Crystal, Space group, Case, Method, Remark, ΔH_f [eV/atom], experiment
BiMnO3, R3m, -, DFT-r2SCAN, -, -1.70, -
In2BSbAs2, Imm2, -, DFT-r2SCAN, -, 0.06, -
La2GaAl2Sn, P-6m2, -, PET-MAD-S 1.6 (machine-learned potential), -, -0.68, -
6H-SiC, P63mc, started as P63mc (form 2), DFT (LDA), doubtful: it includes the strain energy of another functional's geometry, -0.25, "formation enthalpy = -65.2 kJ/mol (6H, 298 K)"
TiCsI3, P6_3/mmc, -, MACE-MPA-0 (machine-learned potential), -, -1.20, -
CdPb4SeTe4, I4/mmm, -, SCAN+rVV10, -, -0.37, -
Mn2CoMgB, P4/mmm, -, DFT-r2SCAN, -, -0.06, -
CuKSe, P6_3/mmc, -, DFT-r2SCAN, -, -0.81, -
In4PAsBiSb, Pm, -, DFT-HSE06, doubtful: it includes the strain energy of another functional's geometry, -0.19, -
magnesium germanium phosphide, Amm2, -, PET-OMat-S (machine-learned potential), -, -0.21, -
Zn2Zr5C3, R-3m, -, optB86b-vdW, doubtful: it includes the strain energy of another functional's geometry, -0.68, -
SnGaMg5Ca, C2/c, -, DFT-r2SCAN, -, -0.23, -
AuNa5As2, R-3m, -, MACE-MPA-0 (machine-learned potential), -, -0.47, -
PbMoF6, Fm-3m, -, DFT (LDA), -, -2.56, -
scandium disilicide, C2/m, -, DFT-PBEsol, -, -0.36, -
BiAsSe, Pnma, -, DFT-r2SCAN, -, -0.18, -